At the ωB97X-D3(BJ) level, gaseous Ti(NMe2)3(OSiH3)⁺ (doublet, cation of: tris(dimethylamido)(siloxo)titanium) shows an E_ZPE of 7.519 eV.
According to ωB97X-D3(BJ), gaseous Ti(OMe)4(SMe2)⁺ (doublet, cation of: (dimethyl sulfide)tetramethoxotitanium) has an E_ZPE of 6.692 eV.
According to ωB97X-D3(BJ), gaseous SnH2(CO)⁻ (doublet, in loosely held pieces, anion of: carbonyldihydridotin) has an E_ZPE of 0.418 eV, a lowest harmonic frequency of 51 cm-1 and a harmonic wavenumber of the highest-frequency mode of 2214 cm-1.
At the ωB97X-D3(BJ) level, gaseous ScCl3(py)⁺ (doublet, cation of: trichloro(pyridine)scandium) shows an E_ZPE of 2.597 eV.
At the ωB97X-D3(BJ) level, gaseous Mg(NHMe)(NEtMe) (name: (ethylmethylamido)(methylamido)magnesium) shows an E_ZPE of 4.441 eV.
At the ωB97X-D3(BJ) level, gaseous NbF5(NMe3) (name: pentafluoro(trimethylamine)niobium) shows an E_ZPE of 3.723 eV.
According to ωB97X-D3(BJ), gaseous Y(NCO)3 (name: tris(isocyanato)yttrium) has an E_ZPE of 1.060 eV.
According to ωB97X-D3(BJ), gaseous MnCp(CO)(CNMe)⁻ (doublet, anion of: carbonyl(cyclopentadienyl)(methyl isocyanide)manganese) has an E_ZPE of 3.789 eV.
At the ωB97X-D3(BJ) level, gaseous AlCl2(hmds)⁺ (doublet, cation of: (bis(trimethylsilyl)amido)dichloroaluminium) shows an E_ZPE of 6.341 eV.
According to ωB97X-D3(BJ), gaseous La(NMe2)3 (name: tris(dimethylamido)lanthanum) has an E_ZPE of 6.609 eV.
At the ωB97X-D3(BJ) level, gaseous Pt(CO)2(py)⁺ (doublet, cation of: dicarbonyl(pyridine)platinum) shows an E_ZPE of 2.929 eV.
According to ωB97X-D3(BJ), gaseous Mg(EtCp)(OH)⁻ (doublet, anion of: (ethylcyclopentadienyl)(hydroxo)magnesium) (remark: the ion is at best metastable) has an E_ZPE of 4.149 eV.
According to ωB97X-D3(BJ), gaseous InCl2(hmds) (name: (bis(trimethylsilyl)amido)dichloroindium) has an E_ZPE of 6.314 eV.
At the ωB97X-D3(BJ) level, gaseous YCl3(NMe3)⁻ (doublet, anion of: trichloro(trimethylamine)yttrium) shows an E_ZPE of 3.445 eV.
According to ωB97X-D3(BJ), gaseous B(iPr)3⁺ (doublet, cation of: triisopropylborane) has an E_ZPE of 7.734 eV.
According to ωB97X-D3(BJ), gaseous Hf(OMe)4(SMe2) (name: (dimethyl sulfide)tetramethoxohafnium) has an E_ZPE of 6.642 eV.